{"formula": "tetragonal HfN₂Ti", "sg": "P4/mmm", "case": "+3.6% shear, axes [100] and [001]", "xc": "PET-OMAD-S (machine-learned potential)", "E_strained − E_unstrained [meV per atom]": 5.011, "tangential stress [GPa]": 4.118}
{"formula": "In3GaSe4", "sg": "P3m1", "case": "+1% biaxial strain in the (11-20) plane", "xc": "PBE+D3(BJ)", "E_strained − E_unstrained [meV per atom]": 0.880, "mean in-plane normal stress in the tension-positive convention [GPa]": 0.535}
{"formula": "orthorhombic As₂GaIn", "sg": "Aem2", "case": "uniaxially strained by -1% along [001]", "xc": "revPBE", "E_strained − E_unstrained [meV per atom]": 0.410, "σ_uniaxial (tensile > 0) [GPa]": -0.466}
{"formula": "cubic Al₂Mg", "sg": "Fd-3m", "case": "-0.75% (001) biaxial strain", "xc": "MEAM (force field)", "E_strained − E_unstrained [meV per atom]": 0.567, "mean in-plane normal stress in the tension-positive convention [GPa]": -0.643}
{"formula": "Th3Si2", "sg": "P4/mbm", "case": "-2% biaxial strain in the (100) plane", "xc": "SevenNet-l3i5 (machine-learned potential)", "E_strained − E_unstrained [meV per atom]": 8.639, "mean in-plane normal stress in the tension-positive convention [GPa]": -2.736}
{"formula": "rhombohedral BaO₃Ti", "sg": "R3m", "case": "+3% (0001) biaxial strain", "xc": "WC", "E_strained − E_unstrained [meV per atom]": 22.68, "mean in-plane normal stress in the tension-positive convention [GPa]": 8.819}
{"formula": "benitoite-type BaO₉Si₃Zr", "case": "-4.5% biaxial strain in (0001), no Poisson relaxation", "xc": "PET-MAD-S 1.6+D3(BJ) (machine-learned potential)", "E_strained − E_unstrained [meV per atom]": 47.89, "mean in-plane normal stress in the tension-positive convention [GPa]": -13.45}
{"formula": "CuCr2O4", "sg": "Fd-3m", "case": "+0.75% biaxial strain in the (111) plane", "xc": "PET-OMat-S (machine-learned potential)", "E_strained − E_unstrained [meV per atom]": 1.131, "mean in-plane normal stress in the tension-positive convention [GPa]": 2.149}
{"formula": "Hf2ZrNbO8", "sg": "P-4m2", "case": "+1% biaxial strain in the (110) plane, other dimensions held", "xc": "PBEsol", "E_strained − E_unstrained [meV per atom]": 2.716, "mean in-plane normal stress in the tension-positive convention [GPa]": 4.483}
{"formula": "B1 AlN", "case": "+1.6% (111) biaxial strain", "xc": "MEAM (force field)", "E_strained − E_unstrained [meV per atom]": 9.060, "mean in-plane normal stress in the tension-positive convention [GPa]": 10.16}
{"formula": "monoclinic Hf₂N₄TiZr", "sg": "P2/m", "case": "-1% (001) biaxial strain", "xc": "PET-OMat-S (machine-learned potential)", "E_strained − E_unstrained [meV per atom]": 2.931, "mean in-plane normal stress in the tension-positive convention [GPa]": -4.183}
{"formula": "trigonal Se", "sg": "P3₁21", "case": "-1.5% (0001) biaxial strain", "xc": "PBE+D3(BJ)", "E_strained − E_unstrained [meV per atom]": 1.256, "mean in-plane normal stress in the tension-positive convention [GPa]": -0.513}
{"formula": "orthorhombic Mn₂O₅Sr₂", "sg": "Pbam", "case": "-0.75% (010) biaxial strain", "xc": "MACE-MPA-0 (machine-learned potential)", "remark": "not the ground state", "E_strained − E_unstrained [meV per atom]": 0.695, "mean in-plane normal stress in the tension-positive convention [GPa]": -1.120}
{"formula": "monoclinic Nb₃P₄Ta", "sg": "C2", "case": "uniaxially strained by -1% along [100]", "xc": "rev-vdW-DF2", "E_strained − E_unstrained [meV per atom]": 1.877, "σ_uniaxial (tensile > 0) [GPa]": -3.817}
{"formula": "Ta2NbN3", "sg": "Cm", "case": "-2.4% biaxial strain in the (001) plane", "xc": "MACE-MPA-0 (machine-learned potential)", "E_strained − E_unstrained [meV per atom]": 24.98, "mean in-plane normal stress in the tension-positive convention [GPa]": -15.94}
{"formula": "tetragonal O₄TiZr", "sg": "I-4m2", "case": "-1.6% (001) biaxial strain", "xc": "PET-OMAD-S (machine-learned potential)", "E_strained − E_unstrained [meV per atom]": 5.672, "mean in-plane normal stress in the tension-positive convention [GPa]": -4.441}
{"formula": "ScTaO4", "sg": "P21/c", "case": "-3.6% biaxial strain in the (001) plane", "xc": "PET-OMat-S (machine-learned potential)", "E_strained − E_unstrained [meV per atom]": 28.43, "mean in-plane normal stress in the tension-positive convention [GPa]": -10.27}
{"formula": "orthorhombic MoO₉W₂", "sg": "Cmmm", "case": "[010] axis strained by +2%, remaining dimensions unchanged", "xc": "PET-MAD-S 1.6 (machine-learned potential)", "E_strained − E_unstrained [meV per atom]": 6.377, "σ_uniaxial (tensile > 0) [GPa]": 6.740}
{"formula": "trigonal AlInNSb", "sg": "P3m1", "case": "uniaxially strained by -2% along [0001]", "xc": "PBE", "remark": "doubtful", "E_strained − E_unstrained [meV per atom]": 2.912}
{"formula": "orthorhombic perovskite BaO₃Pb", "case": "uniaxially strained by +0.5% along [100]", "xc": "r2SCAN", "E_strained − E_unstrained [meV per atom]": 0.137, "σ_uniaxial (tensile > 0) [GPa]": 0.807}
{"formula": "monoclinic AsGa₂In₂Sb₃", "sg": "Cm", "case": "+1.5% biaxial strain in (001), no Poisson relaxation", "xc": "PET-OMat-S+D3(BJ) (machine-learned potential)", "E_strained − E_unstrained [meV per atom]": 4.683, "mean in-plane normal stress in the tension-positive convention [GPa]": 1.584}
{"formula": "GaInSe₂", "case": "sheet, in-plane uniaxial ε = -0.8%, ⊥ shortest lattice translation", "xc": "PBE", "E_strained − E_unstrained [meV per atom]": 0.452, "2D uniaxial stress σ (positive in tension) [N/m]": -0.440}
{"formula": "Pb4SSe2Te", "sg": "Pmm2", "case": "-1.5% biaxial strain in the (001) plane", "xc": "rev-vdW-DF2", "E_strained − E_unstrained [meV per atom]": 4.833, "mean in-plane normal stress in the tension-positive convention [GPa]": -1.741}
{"formula": "NiO₄Pt", "case": "sheet, under an in-plane biaxial strain of +2%", "xc": "PBEsol", "E_strained − E_unstrained [meV per atom]": 10.04, "mean in-plane 2D stress (positive = tensile) [N/m]": 3.308}